DFT results

Q: What does transition-state theory on r2SCAN+rVV10 give for the reaction Ru(tmm)(CO)3 → Ru(tmm)(CO)2* + CO* (Ru(tmm)(CO)3 = tricarbonyl(trimethylenemethane)ruthenium) at a full inhibitor layer of pinacolborane (bound by HBpin → HBpin*; 2.2 per nm²) on clean TiN(100) (surface cell area 1.78 nm², p = 10 Pa) (remark: not checked against measurements; from a constrained structure, not a true saddle; the product can fall back, so it assumes a further step that takes 1 s; with estimated vibrations)?
A: The log10 of the site-normalized net reaction rate in s⁻¹ at 150 °C, with competing channels neglected is -20.4, the log10 of the site-normalized net reaction rate in s⁻¹ at 250 °C, with competing channels neglected is -19.1 and the log10 of the site-normalized net reaction rate in s⁻¹ at 350 °C, with competing channels neglected is -18.2.

Task: estimate the transition-state theory on r2SCAN+rVV10 result for the reaction MoCl5 → MoCl4* + Cl* on clean Cu(100) surface (surface cell area 1.01 nm², p = 10 Pa) (remark: this method missed its lab check on sticking probabilities; the product can fall back, so it assumes a further step that takes 1 s; the saddle may be that of another motion).
Answer: log10 of the site-normalized net reaction rate in s⁻¹ at 150 °C, with competing channels neglected 4.1, log10 of the site-normalized net reaction rate in s⁻¹ at 250 °C, with competing channels neglected 3.9, log10 of the site-normalized net reaction rate in s⁻¹ at 350 °C, with competing channels neglected 3.5 and log10 of the site-normalized net reaction rate in s⁻¹ at 450 °C, with competing channels neglected 3.1

Task: estimate the transition-state theory on optB88-vdW//r2SCAN+rVV10 result for the reaction Ru(cymene)(chd·H)* + H2 → Ru(chd·H)(H2)* + cymene (with further changes of bonds) on product state of O-H* + Ru(cymene)(chd) → O-Ru(cymene)(chd·H)* on amorphous SiO₂ with 4.1 OH per nm² (surface cell area 1.45 nm², p = 10 Pa) (remark: not checked against measurements; a lower path may exist; one patch of a glass that a learned potential made; other bonds change too; the precursor's own reaction is doubtful; the saddle covers only part of the step; the slab has a lower form; with estimated vibrations).
Answer: log10 of the site-normalized net reaction rate in s⁻¹ at 150 °C, with competing channels neglected -11.5, log10 of the site-normalized net reaction rate in s⁻¹ at 250 °C, with competing channels neglected -7.9, log10 of the site-normalized net reaction rate in s⁻¹ at 350 °C, with competing channels neglected -5.6 and log10 of the site-normalized net reaction rate in s⁻¹ at 450 °C, with competing channels neglected -4.1

Q: What does transition-state theory on r2SCAN+rVV10 give for the reaction Hf(MeCp)2Me2 → C14H19Hf* + H* (by C-H scission; Hf(MeCp)2Me2 = dimethylbis(methylcyclopentadienyl)hafnium) at a full inhibitor layer of acetic acid (bound by AcOH → C2H3O2* + ½ H2; 7.4 per nm²) on clean W(110) surface (surface cell area 1.48 nm², p = 10 Pa) (remark: not checked against measurements; from a constrained structure, not a true saddle; the final products' energy is unknown; the inhibitors move aside, over an unknown barrier; with estimated vibrations)?
A: The log10 of the site-normalized net reaction rate in s⁻¹ at 150 °C, with competing channels neglected is -51.4, the log10 of the site-normalized net reaction rate in s⁻¹ at 250 °C, with competing channels neglected is -42.2 and the log10 of the site-normalized net reaction rate in s⁻¹ at 350 °C, with competing channels neglected is -35.9.